Mg₆RuIn₂ [P6̄2m] / vdW-DF-cx / mean atomic volume 21 Å3/atom
GaAl₂N₃ [I4/mmm], -0.8% (001) biaxial strain / PET-OMAD-S (machine-learned potential) / mean atomic volume 9 Å3/atom